Q: What does PET-OMat-S (machine-learned potential) give for Si5GeSb8 [Pm]?
A: The formation energy is 0.36 eV per atom.

Q: What does rev-vdW-DF2 give for Si5O6 [P21/c]?
A: The formation energy is -1.99 eV per atom.

Q: What does LAK give for rutile-type WO2 (remark: doubtful: it includes the strain energy of another functional's geometry)?
A: The formation energy is -2.01 eV per atom.
In the lab, WO2 (monoclinic, P21/c) shows a formation enthalpy of -589.5 kJ/mol (298 K).

Q: What does PBE+U give for β-VSO5 [Pnma]?
A: The formation energy is -2.10 eV per atom.
Experiment gives VSO5 (phase not stated) a formation enthalpy of -1309 kJ/mol (298 K).

Task: estimate the DFT-PBE result for In4P3As [Amm2].
Answer: formation energy -0.23 eV per atom

Task: estimate the DFT-PBEsol result for YSc2B3N6 [C2].
Answer: formation energy -1.10 eV per atom

Task: estimate the r2SCAN+D3(BJ) result for Nb2SSe2Te [P3m1] (P3m1 order with 19% unlike pairs).
Answer: formation energy -0.92 eV per atom

Task: estimate the LAK result for CdZn4O5 [I-4m2] (remark: doubtful: it includes the strain energy of another functional's geometry).
Answer: formation energy -1.68 eV per atom

Q: What does DFT (LDA) give for Hg3Al2S6 [R3] (remark: doubtful: it includes the strain energy of another functional's geometry)?
A: The formation energy is -0.65 eV per atom.

Q: What does SevenNet-l3i5 (machine-learned potential) give for MgHgSnGeO6 [R3]?
A: The formation energy is -1.54 eV per atom.

Task: estimate the DFT-PBE result for Tb2Mn3Ni9As7 [P-6].
Answer: formation energy -0.56 eV per atom

Task: estimate the PBE+D3(BJ) result for In4AsSb3 [Amm2].
Answer: formation energy -0.08 eV per atom